Calculated properties

Within LAK on r2SCAN geometries, Ga-site-doped GaN (P63mc, [In]/([In]+[Ga]) = 2.78%, N_In = 1.2×10²¹ cm⁻³) (periodically doped with neutral impurities, r2SCAN cell parameters from before doping, excluding SOC) (remark: not checked against measurements) is found to have a number of free carriers per dopant atom in the host bands of 0.00.
selenium-doped SnO2 (P42/mnm) with [Se_O] = 5.7×10²⁰ cm⁻³ (1.04% of that sublattice) (periodic array of neutral dopants, undoped r2SCAN lattice, site symmetry m, no SOC) was studied in LAK on r2SCAN geometries (remark: not checked against measurements; another form is close in energy, and other methods may prefer it), where its number of free carriers per dopant atom in the host bands equals 0.00.
Zn2SnO4 (P4122) with Si on 12.5% of the Zn sites (3.1×10²¹ cm⁻³) (periodic array of neutral dopants, site beside 4 O, at the undoped r2SCAN lattice, site symmetry 1, no spin-orbit coupling) was studied in r2SCAN meta-GGA (remark: not checked against measurements; the host is distorted throughout the cell; one dopant per cell can't show mixed charge states), where its number of free carriers per dopant atom in the host bands equals 0.00.
N-site-doped AlN (P63mc, [Se]/([Se]+[N]) = 6.25%, N_Se = 3.0×10²¹ cm⁻³) (periodically doped with neutral impurities, r2SCAN cell parameters from before doping, excluding SOC) was studied in r2SCAN meta-GGA (remark: not checked against measurements; the structure may be peculiar to so small a cell; one dopant per cell can't show mixed charge states), where its number of free carriers per dopant atom in the host bands equals 0.00.
Within LAK on r2SCAN geometries, BP (F-43m) with O on 6.25% of the P sites (2.7×10²¹ cm⁻³) (periodic array of neutral dopants, at the undoped r2SCAN lattice, site symmetry 3m, no spin-orbit coupling) (remark: not checked against measurements; one dopant per cell can't show mixed charge states) is found to have a number of free carriers per dopant atom in the host bands of 0.00.
Within r2SCAN meta-GGA, the F-43m phase of InP with Tl-for-In substitution at 6.25% of the In positions (doping level 1.2×10²¹ cm⁻³) (ordered neutral dopants, r2SCAN+rVV10 lattice parameters of the pristine host, spin-orbit coupling neglected) (remark: not checked against measurements) is found to have a number of free carriers per dopant atom in the host bands of 0.00.
Within TASK on r2SCAN+rVV10 geometries, 2H-WSe2 (P63/mmc) with O on 1% of the Se sites (3.2×10²⁰ cm⁻³) (bulk layered crystal, periodic array of neutral dopants, at the undoped r2SCAN+rVV10 lattice, no spin-orbit coupling) (remark: not checked against measurements) is found to have a number of free carriers per dopant atom in the host bands of 0.00.
2H-MoTe2 (space group P63/mmc) with Re replacing 3.12% of the Mo atoms (4.1×10²⁰ cm⁻³) (no SOC, bulk layered, periodic neutral dopants at the undoped r2SCAN+rVV10 lattice constants, mm2 site) was studied in r2SCAN on r2SCAN+rVV10 geometries (remark: not checked against measurements; another form is close in energy, and other methods may prefer it; one dopant per cell can't show mixed charge states), where its number of free carriers per dopant atom in the host bands equals 0.00.
Within HSE06 on r2SCAN+rVV10 geometries, 2H-WSe2 (space group P63/mmc) with Os replacing 4.17% of the W atoms (6.7×10²⁰ cm⁻³) (no SOC, bulk layered, periodic neutral dopants at the undoped r2SCAN+rVV10 lattice constants, mm2 site) (remark: not checked against measurements; one dopant per cell can't show mixed charge states) is found to have a number of free carriers per dopant atom in the host bands of 0.00.
Within LAK on r2SCAN geometries, SiC (polytype 4H, P63mc) with 7.6×10²⁰ cm⁻³ of Tl impurities at 1.56% occupancy of the C sublattice (periodic supercell, dopant charge state q = 0, h site next to 4 Si, undoped r2SCAN cell parameters, site point group 3m, SOC not included) (remark: not checked against measurements; another form is close in energy, and other methods may prefer it; one dopant per cell can't show mixed charge states) is found to have a number of free carriers per dopant atom in the host bands of 0.00.
SnO2 (P42/mnm) with Se on 4.17% of the Sn sites (1.1×10²¹ cm⁻³) (periodic array of neutral dopants, at the undoped r2SCAN lattice, no spin-orbit coupling) was studied in HSE06 on r2SCAN geometries (remark: not checked against measurements; one dopant per cell can't show mixed charge states), where its number of free carriers per dopant atom in the host bands equals 0.00.